Calculated properties

Within GGA-PBEsol, Ir2Ni6GeSi3 (Pm, #6) is found to have a ⟨d⟩ from the Ir site to its 13 NNs of 2.631 Å.